La2RhSe [R-3m]
functional: r2SCAN+SOC
formation energy from the elements: -1.5 eV atom⁻¹

orthorhombic SnTe [Cmc2<sub>1</sub>]
functional: LAK
remark: doubtful: it includes the strain energy of another functional's geometry
formation energy from the elements: -0.1 eV atom⁻¹
observed: SnTe (NaCl structure (B1), Fm-3m): formation enthalpy -61.2 kJ/mol (298 K)